DFT results

* trigonal Al3Ga3P4As2 (P3m1), neutral Al monovacancy (V_Al) (site 3 of 3), 48-atom host supercell, chemical potentials taken from the elemental phases: PBEsol (remark: doubtful) formation enthalpy 3.7 eV
* hexagonal Cr5Ge3C (P6_3/mcm), Co substituting for Cr (Co_Cr) (8-fold site), substituted fraction x = 1/20: PBEsol lattice parameter a 6.981 Å, unit-cell parameter c 4.929 Å, average of the 8 shortest interatomic distances from the doping site 2.443 Å, atomic volume change ΔΩ/Ω0 -0.202 %
* rhombohedral RhNb4 (0001) (R-3m), 13.8 Å thick layer: PBEsol work function 3.9 eV
* tetragonal CuAg2PSe4 (I-4), Ge substituting for P (Ge_P), substituted fraction x = 1/5: r2SCAN lattice parameter a 5.922 Å, unit-cell parameter c 10.70 Å, average of the 4 shortest interatomic distances from the doping site 2.381 Å, atomic volume change ΔΩ/Ω0 0.574 %
* orthorhombic Bi4Se3O4 (Amm2): PBEsol+D3(BJ) (remark: doubtful) hole effective mass (harmonic mean over directions) 0.411 m_0
* tetragonal ZnAu2Ni (110) (P4mm), 8.1 Å thick layer: HSE06 work function 4.7 eV
* tetragonal gallium antimonide (001) (P4_2/mnm), 4.3 Å thick layer: PBEsol ionization potential 5.2 eV; vs observed: GaSb (F-43m): ionisation energy = 4.8 eV (photoemission threshold)
* rhombohedral calcium hexafluorotitanate (R-3), vanadium substituting for Ti, substituted fraction x = 1/4: PBEsol+U largest local magnetic moment (spin contribution) 1.011 Bohr magnetons